Computed values

DFT-r2SCAN run on Na3Fe2RhAs3 in Pmmn finished: maximum local moment m_max = 2.90 Bohr magnetons, magnetisation μ_0M = 0.00 T, absolute DOS spin polarization at E_F = 0.00 %, energy of the lowest non-ferromagnetic order relative to the ferromagnetic state = -186 meV per magnetic atom
DFT-r2SCAN run on W3Nb12La2O37 in C2/m (remark: the magnetic order is undecided) finished: maximum local moment m_max = 0.35 Bohr magnetons, magnetisation μ_0M = 0.04 T, absolute DOS spin polarization at E_F = 7 %
DFT-r2SCAN run on Nb2MgN3 in P63/mmc (remark: the magnetic order is undecided) finished: maximum local moment m_max = 0.10 Bohr magnetons, magnetisation μ_0M = 0.10 T, absolute DOS spin polarization at E_F = 37 %, energy of the lowest non-ferromagnetic order relative to the ferromagnetic state = 4 meV per magnetic atom
r²SCAN+U run on FeMnO3 in Ibca (remark: the magnetic order is undecided) finished: maximum local moment m_max = 3.98 Bohr magnetons, magnetisation μ_0M = 0.00 T, energy of the lowest non-ferromagnetic order relative to the ferromagnetic state = -71 meV per magnetic atom
DFT-r2SCAN run on CuSc6N4 in I4/mmm (remark: the magnetic order is undecided) finished: maximum local moment m_max = 0.09 Bohr magnetons, magnetisation μ_0M = 0.07 T, absolute DOS spin polarization at E_F = 6 %
DFT-r2SCAN run on SrV3O9 in C2221 (remark: the magnetic order is undecided) finished: maximum local moment m_max = 0.37 Bohr magnetons, magnetisation μ_0M = 0.05 T, energy of the lowest non-ferromagnetic order relative to the ferromagnetic state = 0.0 meV per magnetic atom
r²SCAN+U run on NiAgCs2O4 in Amm2 finished: maximum local moment m_max = 0.86 Bohr magnetons, magnetisation μ_0M = 0.00 T, energy of the lowest non-ferromagnetic order relative to the ferromagnetic state = -1 meV per magnetic atom
DFT-r2SCAN run on Fe8NiPd3 in P4/mmm finished: maximum local moment m_max = 3.15 Bohr magnetons, magnetisation μ_0M = 1.92 T, absolute DOS spin polarization at E_F = 65 %, energy of the lowest non-ferromagnetic order relative to the ferromagnetic state = 40 meV per magnetic atom